When an O atom (bonded to 1 In and 2 Ga; 3.95 Å from the defect) at interstitial H (charge +1; as a hydroxyl; nearest metals Ga at 2.4 Å, In at 2.6 Å, Zn at 2.7 Å, Zn at 2.7 Å and Ga at 2.9 Å) in amorphous InGaZnO4 (cooled at 3 K/ps) is calculated with DFT (r2SCAN) (remark: not checked against measurements; a learned potential made the glass; without the cell's charged background, about 0.2 eV higher per unit of positive charge; with the core hole its sign may differ), the initial-state ΔBE(O 1s) vs. the O mean in the defect-free film is 0.34 eV and the initial-state oxygen 1s core-electron binding energy minus that of the same atom without the defect is -0.25 eV.